Calculated properties

Task: estimate the DD-PBE0 on HSE06 geometries result for substitutional hafnium on the aluminum site paired with substitutional calcium on the aluminum site in AlN (charge -1, spin 1/2, about C1 symmetry, nucleus: Al with 4 N at 1.80 to 1.91 Å, 5.44 Å from the atom with the most spin).
Answer: ²⁷Al CQ -6.24 MHz and ∫(ρ↑ − ρ↓) dV over the atom's Voronoi cell 0.007 electrons

Q: What does HSE06 on r²SCAN+rVV10 geometries give for HfO2 in the orthorhombic Pbcn structure with 6.25% Si and 6.25% Ti substitution on the cation sublattice (stress-free, one quasi-random Hf28Si2Ti2O64 cell) (remark: not checked against measurements; the polar phase is strongly distorted)?
A: The ΔE vs. Pca2_1 is -21.9 meV per formula unit.

Task: estimate the ωB97M-V//r²SCAN+rVV10 result for SiMe4 adsorbed on α-cristobalite SiO2(101) with 4.9 F per nm² (coverage 0.61 per nm², intact) (remark: not checked against measurements).
Answer: E_ads (negative for stable adsorption) -0.37 eV

Q: What does rev-vdW-DF2 give for the reaction Ru(hfac)2(CO)2* → Ru(hfac)(CO)2* + hfac* on Ru(0001) precovered with 5.0 H per nm² (1.59 nm² cell, hfac: hexafluoroacetylacetonate) (remark: the search may have missed a lower arrangement of the layer; DFT didn't follow the whole path)?
A: The Ru-O separation at the saddle point for the dissociating bond is 2.22 Å, the imaginary frequency of the transition state (magnitude, rigid slab) is 95 1/cm, the net adsorbate charge at the transition state from Bader analysis is -1.72 e and the zero-point vibrational energy correction to the forward reaction barrier is -0.03 eV.